First-principles data

Crystal  System  Functional  Remark  Activation barrier relative to the adsorbed state [eV]  ΔE‡ relative to the separated reactants [eV]
α-cristobalite SiO2(101) with a surface Si-H density of 4.9 nm⁻²  reaction aniline → NHPh* + H* (by N-H scission, opening one of the surface's Si-O bonds), slab cell with a surface area of 1.63 nm²  HSE06-D3(BJ)//r2SCAN+rVV10  r2SCAN+rVV10 missed its lab check on barriers  1.98  1.43